Computed values

Crystal; Symmetry; Method; Result
YNiAl6; P4/mmm; r2SCAN; "reflection dip wavelength λ_dip 490 nm; reflectance at the dip 56 %"
tetragonal barium yttrium cobalt oxide Ba₅Y₈Co₄O₂₁; I4/m; r2SCAN+U; "effective hole mass parallel to the ab plane 15 m_0; hole effective mass along the c axis 1.6 m_0"
monoclinic cadmium disulfate (CdS₂O₇); P2₁/c; HSE06; "calculated smallest valence-to-conduction band separation at the same k-point 6.34 eV; bandgap calculated with spin–orbit coupling (SOC) 6.32 eV"
Cu7V6O19; P-1; r2SCAN+U; "average Bader volume of Cu 11.6 Å³; average Bader volume of V 6.5 Å³; average Bader volume of O 11.7 Å³"
C16H20O2; P-1; r2SCAN+rVV10; "average QTAIM charge of C 0.11 e; average QTAIM charge of H 0.03 e; average QTAIM charge of O -1.17 e"
TiPt9Zn2; P4/mmm; r2SCAN; "interband part of Im ε(ω) at a photon energy of 3 eV 18; interband part of Im ε(ω) at a photon energy of 5 eV 5.5"
tetragonal Sc₄IrGa₃ intermetallic; P4/mmm; r2SCAN; "free-carrier plasma frequency 3.45 eV; v_F,rms 4.40 ×10⁵ m/s; ρ_0 × λ 19.7 ×10⁻¹⁶ Ω m²; ω_p,min 2.78 eV; maximum plasma frequency 3.74 eV; resistivity–mean free path product along the best axis 17.0 ×10⁻¹⁶ Ω m²"
SrPt2S4; P21/m; r2SCAN; "average Bader volume of Sr 19.8 Å³; average Bader volume of Pt 21.2 Å³; average Bader volume of S 22.2 Å³"